Calculated properties

crystal & symmetry & system & functional & remark & result \\
\hline
B$_{3}$NP$_{2}$ & No. 44 & biaxially strained by +2% in the (100) plane & HSE06@PBE & - & computed E$_{g}$ (direct) 1.713 eV \\
HfTa$_{2}$ & No. 227 & - & DFT-PBEsol & - & mean atomic volume 19.4 Å³/atom \\
Ca$_{2}$MoFeSi$_{2}$ & No. 115 & at 3 GPa & optB88-vdW & - & net spin moment 0.36 μ_B/atom \\
GaAlNP & No. 156 & biaxially strained by -2% in the (0001) plane & DFT-HSE06 & - & computed VBM–CBM gap 0.00 eV \\
Al$_{4}$TeSe$_{2}$S & No. 156 & ε = +1.6% along [1-100], all other strain components zero & PBE+D3(BJ) & - & computed VBM–CBM gap 0.60 eV \\
2H-CuGaO$_{2}$ & - & biaxially strained by +0.5% in the (11-20) plane & DFT (LDA) & - & ΔE vs. the undeformed cell 0.633 meV/atom; average of the two in-plane principal stresses (tension taken as positive) 2.139 GPa \\
AuInSe$_{2}$ & No. 140 & - & DFT-PBE & doubtful & mean density of states in a window of roughly ±0.2 eV centred on E$_{F}$ 0.230 states/eV per atom \\
1T-NbS$_{2}$ & - & - & r²SCAN+rVV10 & - & lowest zone-center optical phonon frequency (negative if imaginary) 221.3 cm-1 \\